Computed values

We ran DFT (r2SCAN) on ScNiAl4 (space group Cmcm) and found that its volume per atom is 16 Å^3/atom. When Ca2Pt3Si5 (space group Ibam) is calculated with DFT (r2SCAN), the E_f is -0.9 eV per atom. When Ba6AuInN2 (space group #38) is calculated with DFT (r2SCAN), the transport spin polarization (negative if minority spins dominate) is 0.0 %, the lowest Drude plasma frequency in any crystal direction is 1.29 eV, the ωp (maximum over directions) is 2.52 eV, the resistivity scaling figure of merit ρ0 × λ is 40.6 10⁻¹⁶ Ω m², the ρλ along the best axis is 23.8 10⁻¹⁶ Ω m² and the worst-axis ρλ product is 70.0 10⁻¹⁶ Ω m². When Ru2Be3 (space group #127) is calculated with DFT (PBEsol), the full-QHA αV/3 at 300 K (PBEsol) is 8.0 10⁻⁶/K and the fraction of the positive thermal expansion canceled by negative-Grüneisen modes at 300 K (PBEsol) is 0.0 %. We ran DFT (r2SCAN) on CdAlSbTe (space group Pmn21) and found that its magnetic moment per atom is 0.0 μB per atom. We ran r2SCAN+D4 on YScSe3 (space group #63) and found that its E_f is -2.1 eV per atom. We ran r2SCAN+rVV10 on PbY2I2 (space group P-3m1) and found that its maximum eigenvalue of the hole effective-mass tensor is 8.19 m0, its separation ΔE between the top valence band and the next lower band at the hole band edge is 0.00 eV, its minimum energy separation to the next conduction band for states near the CBM is 1.71 eV, its smallest energy separation to the next band among states near the valence band maximum is 0.00 eV and its limited electron density-of-states effective mass is 1.09 m0. When LiAgBr2 (space group #123) is calculated with hybrid DFT (HSE06), the computed Eg^dir is 4.17 eV. We ran DFT (r2SCAN) on CsTlMoO4 (space group #82) and found that its magnetic moment per atom is 0.0 μB per atom. When lithium trisilicate (space group #57) is calculated with r2SCAN+rVV10, the magnetic moment per atom is 0.0 μB per atom. We ran DFT (r2SCAN) on Mg2Pt4Si (space group #139) and found that its r2SCAN electron-phonon resistivity at 300 K in the lowest-resistivity direction is 5.40 μΩ cm, its ratio of the largest to the smallest principal resistivity calculated with r2SCAN is 1.13, its phonon-limited resistivity at 77 K from the Ziman formula (r2SCAN) is 1.06 μΩ cm, its temperature coefficient of resistivity (TCR) due to electron-phonon scattering at 300 K, calculated with r2SCAN is 0.36 % per K, its Drude relaxation time at 300 K (r2SCAN) is 19.0 fs and its unscreened plasma frequency ωp from the r²SCAN functional is 6.63 eV. When KNa(N3)2 (space group #125) is calculated with DFT (r2SCAN), the magnetic moment per atom is 0.0 μB per atom.